biaxially strained (−3.0%) clean Si(001)-(2×1), reaction Pb (adatom) + Si (top layer) → Pb (top layer) + Si (adatom) (an adatom's exchange into the top layer), 2.22 nm² surface cell; rev-vdW-DF2//r²SCAN+rVV10 (remark: not checked against measurements; a structure isn't fully relaxed); activation energy: 1.37 eV; reverse activation energy: 0.94 eV
B19 MoIr (Pmma), (100) top surface, current along [010], single crystal with fully diffuse surfaces; r²SCAN + a Boltzmann size-effect model (remark: not checked against measurements; its bulk resistivity comes from a calculation that missed its lab check; the phonons aren't converged); line resistivity at 295 K (5 nm CD, aspect ratio 1): 21.2 μΩ cm; line resistivity at 295 K (10 nm CD, aspect ratio 1): 16.7 μΩ cm; line resistivity at 295 K (20 nm CD, aspect ratio 1): 14.1 μΩ cm
gas-phase reaction [Al(SiMe3)3]2 → 2 Al(SiMe3)3; r²SCAN-D4//PBE0-D3(BJ) (remark: not checked against measurements); ΔH_diss(298 K): 139.9 kJ mol⁻¹
gas-phase dissociation SeMe(iPr) → Se(iPr) + CH3; ωB97M-V//ωB97X-D3(BJ) (remark: not checked against measurements); bond dissociation energy D_0: 2.63 eV
hydroxylated (-111) surface of monoclinic ZrO2, with 4.5 bridging OH groups per nm², reaction O-H* + Ru(tmm)(CO)3 → O-Ru(CO)3(tmm·H)* (Ru(tmm)(CO)3 = tricarbonyl(trimethylenemethane)ruthenium) at a full inhibitor layer of (dimethylamino)trimethylsilane (bound by SiMe3(NMe2) + H* → SiC3H9* + C2H7N; 3.0 per nm²), less one molecule per cell,, 1.33 nm² surface unit cell, gas-phase pressure of 10 Pa; transition-state theory on optB88-vdW//r²SCAN+rVV10 (remark: not checked against measurements; with estimated vibrations); Arrhenius activation energy referenced to the adsorbed state at 250 °C: 1.36 eV; log10 of the rate constant from the adsorbed state in s⁻¹ at 250 °C: 0.0; decadic logarithm of the reverse reaction rate constant, k in s⁻¹, at 250 °C: 7.8; log10(forward TOF / s⁻¹) at 250 °C, without the back reaction: -4.0
nucleophilic cleavage of the Si–Cl bond in Si(SiH3)3–Cl (a cluster model for Si following a halogen etch) by the F⁻ anion in aqueous media, microsolvated by 2 extra waters, 1 mol/L etchant, associative route; DLPNO-CCSD(T)/CBS//B3LYP-D4 plus ωB97M-V/SMD solvation (remark: this method missed its lab check; no saddle was found, so a constrained structure stands in for it); Gibbs energy of the Si–Cl cleavage transition state (TS2) at 25 °C measured from the reactants at infinite separation: 4.9 kJ mol⁻¹
the second transition state in the aqueous cleavage of the Si-Si bond of SiH2(OH)-SiH2CH3 (a cluster model of carbon-doped silicon) by F⁻, 3 further explicit waters, etchant at 1 mol/L, associative path; at this point: Si-Si breaks; B3LYP-D4/C-PCM; distance between the central Si and the leaving Si: 3.213 Å; magnitude of the imaginary wavenumber: 66 cm⁻¹
lanthanum-doped wurtzite GaN (8.33% of cation sites), (0001) monodomain film, in-plane biaxial strain 0%, a single quasi-random Ga44La4N48 configuration; r²SCAN+rVV10 (remark: this method missed its lab check); d33,f along the film normal: 2.73 pm/V
CH3NCH2 on Al/Rh-terminated RhAl(110); r²SCAN+rVV10//rev-vdW-DF2 (remark: the same calculation in rev-vdW-DF2 missed its lab check on binding energies); G_ads (harmonic), 10 Pa, 200 °C: -0.10 eV; G_ads (harmonic), 10 Pa, 300 °C: 0.17 eV; G_ads (harmonic), 10 Pa, 400 °C: 0.45 eV
low-density amorphous InGaZnO4 (4.75 g/cm³), In atom (neighbours O at 2.05, 2.06, 2.07, 2.12 and 2.56 Å; nearest metal Ga at 3.07 Å; 2.69 Å from the defect) at interstitial H (charge 0; as H on metal; nearest metals Zn at 1.8 Å, Zn at 1.8 Å, In at 2.7 Å, Ga at 2.9 Å and In at 3.1 Å); r²SCAN (remark: a learned potential made the glass; the structure isn't a minimum in HSE06; this method's Ga and In couplings were 30 to 70% too small in two measured radicals; the isotropic part lacks core polarization; this form is never the stable one in HSE06); isotropic hyperfine parameter a for In-115: -45.8 MHz; principal value of A(¹¹⁵In) with the smallest magnitude: -44.6 MHz; intermediate-magnitude principal value of the ¹¹⁵In hyperfine tensor: -45.1 MHz; ¹¹⁵In A-tensor principal value (largest by absolute value): -47.9 MHz
reaction of Si(OH)2F-OH with H3PO4 in water that breaks the Si-O bond, microsolvated by 3 extra waters, 1 mol/L etchant, associative route; ωB97M-V/SMD//B3LYP-D4 (remark: this method missed its lab check; in ωB97M-V/SMD it lies below a neighboring minimum, so is no barrier from that side); ΔG of TS2 vs. separated reactants (H transfer, 25 °C): 31.3 kJ mol⁻¹
Al2O3-covered GaN(0001), O atom (bonded to 3 Al at 1.75 to 1.97 Å; 2.1 Å from the defect's centre; 3.2 Å into the amorphous Al2O3 from the interface at the Ga face (0001) of GaN) at an O vacancy (charge +2; 3.6 Å into the amorphous Al2O3 from the interface at the Ga face (0001) of GaN) in a stack; HSE06 ΔSCF (remark: atoms' shifts narrowly missed their lab check; one small model of the interface; the glass has partly ordered; includes a wider rearrangement of the stack); ΔE_B(O 1s) relative to the same atom in the defect-free system: 1.24 eV
gaseous SiH(OMe)2⁺, singlet, cation of: hydridodimethoxosilicon; ωB97X-D3(BJ); Si Hirshfeld charge: 0.83 e; Hirshfeld charge q of the H atom bonded only to the central Si: 0.03 e; net charge of each methoxo ligand from Hirshfeld analysis: 0.07 e
aqueous reaction HF + H8O13Si8 (SMILES O[Si]12O[SiH]3O[SiH]4O[SiH]5O[SiH](O3)O[SiH](O[SiH](O5)O[SiH](O4)O1)O2) → H7FO12Si8 (SMILES F[Si]12O[SiH]3O[SiH]4O[SiH]5O[SiH](O3)O[SiH](O[SiH](O5)O[SiH](O4)O1)O2) + H2O, 1 M in pure H2O, no dissociation, no explicit solvent waters; ωB97M-V/SMD//B3LYP-D4 (remark: checked against only a few measurements; the continuum hydrates HF too weakly); ΔG of reaction (25 °C): -27.9 kJ mol⁻¹; electronic energy difference ΔE_el (products minus reactants): -36.3 kJ mol⁻¹
aqueous C2H6NO2⁺, singlet, protonated at amine N and carboxyl O; ligand, in any protonation state: glycinate; B3LYP-D4/C-PCM with no outer waters; O–H distance for the bond involving the most positive hydrogen atom: 0.977 Å; ZPE: 246.4 kJ mol⁻¹
homogeneous gas reaction ScCl3 + CH3 → ScCl2 + CH3Cl (abstraction route); transition-state theory with Eckart tunneling on PW6B95-D3(BJ)//ωB97X-D3(BJ) (remark: not checked against measurements; in ωB97M-V at 300 °C it's limited by the products' separation, so only an upper bound); log10 rate constant (cm3 molecule-1 s-1, 100 °C, high-P limit): -29.4; log10 rate constant (cm3 molecule-1 s-1, 200 °C, high-P limit): -25.3; log10 rate constant (cm3 molecule-1 s-1, 300 °C, high-P limit): -22.5; log10 rate constant (cm3 molecule-1 s-1, 400 °C, high-P limit): -20.7
α-quartz SiO2, Pb replacing Si, global-minimum configuration found for each charge state; r²SCAN (remark: not checked against measurements); V_rel (q = 0): 16.0 Å³; formation energy sensitivity to equibiaxial tensile strain in the (001) plane for the defect with charge 0, ∂E_form/∂ε: -64 meV/%; dE_f/dε for uniaxial stress ∥ [100] (ε > 0 in tension, q = 0, min. over orientations): -46 meV/%; highest slope of formation energy vs. tensile strain among defect orientations, uniaxial stress along [100], charge 0: 13 meV/%
alpha-Al2O3, Ru interstitial, overall spin moment 1 μB when the defect charge is +1, 2 μB when it is 0; DD-r²SCAN (remark: the spin is unsure); E(0/+) - E_VBM: 7.23 eV; donor ionization energy (0/+): 2.92 eV
the gas-phase reaction CoCp(chd) + NH3 → Co(NH2)(chd) + CpH, chd: 1,3-cyclohexadiene; CCSD(T)//PBE0-D3(BJ) (remark: not checked against measurements; the saddle lies below the separated products; a large T1 diagnostic; the products need a change of spin; the barrier from the reactants' complex may be much higher); enthalpy of activation at 298 K (one step, relative to separated reactants): 212.7 kJ mol⁻¹
the gas-phase dissociative ionization e⁻ + GaCl2(NMe3) → GaCl(NMe3)⁺ + Cl + 2 e⁻; ωB97M-V//ωB97X-D3(BJ) (remark: not checked against measurements); thermodynamic threshold energy at 0 K: 10.34 eV
reaction Mo(NH2)(Cp)* → MoCp(NH)* + H* on Mo/N-terminated β-Mo2N(001); RPBE//rev-vdW-DF2; transition-state energy relative to the adsorbed reactant: 0.98 eV
clean (100) facet of the cubic polymorph of TaN (distorted structure), C atom (bonded to O and 2 C) of intact adsorbed hexafluoroacetylacetone (enol), adsorbed at an areal density of 0.65/nm²; r²SCAN on r²SCAN+rVV10 geometries (remark: the thin slab distorts; the surface is metastable, as it has a lower form); Q_Bader of C (ground state): 0.54 e; Q_Bader of C (final state, incl. core-hole charge): -0.54 e; change in adsorbate Bader electron population from the ground state to the core-hole state (overestimates electron transfer): 0.84
gas-phase cleavage of the parent ion PH2F⁺ into the fragment ion PHF⁺ and atomic H; ωB97M-V//ωB97X-D3(BJ) (remark: not checked against measurements); ΔE_diss(0 K): 2.56 eV
amorphous phase of In-Ga-Zn-O with 1:4:1 cation stoichiometry, O atom (bonded to 1 In, 1 Ga and 1 Zn; 2.39 Å from the defect) at an O vacancy (charge +2; the missing O was bonded to 2 In and 1 Ga; nearest metals Ga at 2.2 Å, In at 2.5 Å, In at 2.6 Å, Ga at 3.1 Å and In at 3.4 Å); r²SCAN (remark: such values missed their lab check; a learned potential made the glass); C_Q (e²qQ/h) of ¹⁷O: 5.23 MHz; electric field gradient asymmetry parameter: 0.32
an N vacancy near the interface of SiO2 on the polar faces of GaN, 3.9 Å into the GaN from interface 1, the Ga face, (0001), of GaN against SiO2, at a site bonded to 4 Ga; TASK (remark: one site in one model; one charge is only metastable; the same calculation in HSE06 missed its lab check); (+2/+1) charge transition level above the VBM of GaN: -0.05 eV
O2_S in free-standing monolayer 1T-HfS2; r²SCAN+rVV10 (remark: a lower bound, as the guest's own compounds aren't counted; not checked against measurements); defect formation energy in the neutral charge state, Hf-rich limit, O2 gas as the O reservoir: -6.29 eV; defect formation energy in the neutral charge state, S-rich limit, O2 gas as the O reservoir: -3.69 eV
SnNbS2 (P63/mmc), r2SCAN structure; r²SCAN with spin–orbit coupling; Fermi velocity averaged over the Fermi surface: 9.01 ×10⁵ m/s
bare (110)-oriented molybdenum surface, surface Mo atom (bonded to 10 Mo, and to 2 C and Mg of the adsorbate; 0.2 Å above the adsorbate-free surface's top heavy atom; one of 2 alike) beside intact adsorbed MgCp2, adsorbed at an areal density of 0.89/nm²; r²SCAN ΔSCF on r²SCAN+rVV10 geometries (remark: its lab check passed, but had no case like this; partly dissociated, with a bond stretched by over 18%); Mo 3d5/2 core-level binding energy relative to E_F (calibrated against one experimental peak): 227.79 eV; XPS chemical shift of Mo 3d5/2 from the substrate component: -0.11 eV; initial-state contribution to the Mo 3d5/2 core-level shift relative to the substrate peak: 0.03 eV; ΔBE_final(Mo 3d5/2) vs. substrate peak: -0.14 eV
aqueous cleavage of the Ga-O bond of [Ga(OH)3-OSi(OH)3]⁻ (a cluster model of a silicate of Ga) by F⁻, with 3 extra explicit water molecules and 1 M etchant, route where the new group first attaches to the metal; ωB97M-V/SMD//B3LYP-D4 (remark: this method missed its lab check; continuum solvation is poor at so high a charge; the metal has fewer neighbors than in many solids, so may react far more easily than its film; the metal may hold too few waters; ωB97M-V's barriers on metals are below measured ones; forms with a further bridge, which can be much lower, were left out); activation free energy at 25 °C (largest rise from the reactants or any earlier minimum): 59.3 kJ mol⁻¹; common logarithm of the transition-state theory (TST) rate per bond per second in 1 molar etchant at 25 °C: 2.4
AlF2I(a) → AlF2(a) + I(a) on the Al-terminated (110) face of Al3Ta; optB88-vdW//rev-vdW-DF2 (remark: the same calculation in rev-vdW-DF2 missed its lab check); transition-state energy relative to the adsorbed reactant: 0.59 eV; transition-state energy referenced to the vapour-phase reactant: -1.95 eV
4H-SiC, B replacing Si next to B replacing Si, global-minimum configuration found for each charge state; HSE06 (remark: not checked against measurements); shift of the defect formation energy on -1.5% hydrostatic volume change, q = -1, Fermi level pinned at the valence band maximum: -230 meV; shift of the defect formation energy on +1.5% hydrostatic volume change, q = -1, Fermi level pinned at the valence band maximum: 216 meV; formation enthalpy change of the defect in charge state -1 with -2% equibiaxial strain in the (001) plane, Fermi energy at the valence-band edge: -670 meV; formation enthalpy change of the defect in charge state -1 with +2% equibiaxial strain in the (001) plane, Fermi energy at the valence-band edge: 330 meV; ΔE_form (-1% strain, uniaxial stress ∥ [100], q = -1, E_F at VBM, most stable orientation): -207 meV; ΔE_form (+1% strain, uniaxial stress ∥ [100], q = -1, E_F at VBM, most stable orientation): 26 meV
amorphous In2O3, In atom (bonded to 5 O; 2.61 Å from the defect) at interstitial H (charge +1; as a hydroxyl; nearest metals In at 2.6 Å, In at 2.6 Å, In at 2.8 Å, In at 2.8 Å and In at 3.5 Å); r²SCAN (remark: not checked against measurements; a learned potential made the glass; without the cell's charged background, about 0.2 eV higher per unit of positive charge; with the core hole its sign may differ); ΔE_B(In 1s, initial state) with respect to the pristine-film In average: 0.47 eV; defect-induced initial-state shift in the In 1s binding energy of the same atom: 0.24 eV